Computed values

AgReO4 (silver(I) perrhenate) in Cmcm, orthorhombic; DFT (r2SCAN); E_hull (compound itself excluded from the hull) 23 meV per atom